| crystal | symmetry | case | method | remark | result |
|---|---|---|---|---|---|
| Ti substituting for Co at the Σ9 (221)[11̄0] symmetric tilt grain boundary of fluorite CoSi₂ | - | number of solute atoms per unit GB area = 2.36 nm⁻² | PBEsol + Landauer transport | the same calculation in r2SCAN missed its lab check on pure metals' clean boundaries; the solute changed the boundary's structure; may not be converged | added area-specific resistance vs. the undoped boundary 0.4 fΩ m²; RA 2.29 fΩ m²; mean electron reflectivity 65.3 %; conductance per area from the Landauer formula 0.2847 ×10¹⁵ S/m² |
| InP (indium(III) phosphide) | F4̄3m | O replacing P at a full screw dislocation, Burgers vector 1/2⟨110⟩, line along ⟨110⟩, core structure: glide set, reconstructed with a double period, one defect per 16.7 Å of line | r²SCAN | - | nearest-neighbor distance of O at the dislocation core, charge state +1 2.12 angstrom; net atomic charge of O at the dislocation core from Löwdin population analysis, charge state +1 -0.77 e; lowest-energy site to core center distance (q = +1) 0.7 angstrom; ΔV/V (Voronoi) of its most favorable site in the clean core (q = +1) -3.9 % |
| the reaction Al(CH3)2ClI* → Al(CH3)2Cl* + I* on Al/Cu-terminated θ-CuAl2(101) | - | - | optB88-vdW//rev-vdW-DF2 | this method puts whole depositions too far uphill | ΔE of reaction with adsorbates at infinite separation -0.45 eV |
| m-hafnia | - | calcium-silicon pair (Ca_Hf–Si_Hf), charge -1, spin 1/2, about C1 symmetry, nucleus: O with 1 Si at 1.73 Å, 1 Hf at 2.24 Å and 1 Ca at 2.78 Å, with the most spin | HSE | this charge is never the stable one | p-projected spin magnetization within the atom's PAW sphere 0.424 electrons |
| hydrogen-terminated GaN(0001̄) surface | - | neutral S atom on N's site, three-quarters of the surface atoms H-terminated, A = 1.05 nm² per cell | r2SCAN+rVV10 | the polar slab has an unscreened field | mean S–host bond length with S two atomic layers below the topmost layer 2.30 angstrom |
| adsorption of H₂ on fluorinated anatase TiO₂(101) bearing 5.2 terminal and 5.2 bridging F per nm² | - | molecular adsorption, coverage 0.86 nm⁻² | ωB97M-V//r2SCAN+rVV10 | not checked against measurements | adsorption energy, defined as E(adsorbate/surface) − E(surface) − E(free adsorbate) -0.07 eV |
| elemental ruthenium (Ru) | #194 | Si on one Ru site paired with F displaced from the center of a second, vacant Ru site, 96-site supercell, pair separation 2.38 Å, lattice-site separation 2.65 Å, no common host neighbors, F coordinated by 2 Ru | r²SCAN | this method missed its lab check on indium's pairs in Cu and Ag; may include binding to the vacancy beside F; the interaction reaches far, so further shells and periodic images may matter | binding energy (positive for attraction) 0.408 eV |
| solid Pb(C13H22NS2)2 (C13H22NS2 has SMILES S=C([S-])N(C1CCCCC1)C1CCCCC1) | - | molecular crystal, space group P21/c, 4 formula units per primitive cell | r2SCAN-D4//rev-vdW-DF2 | the same calculation in rev-vdW-DF2 missed its lab check on differences between like compounds | vibrationless sublimation energy Δ_subE at 0 K 193.0 kJ mol⁻¹; Δ_subH at 298 K (approximated by static Δ_subE − 2RT) 188.0 kJ mol⁻¹; change in D4 dispersion energy on sublimation (static, gas minus crystal) 125.7 kJ mol⁻¹ |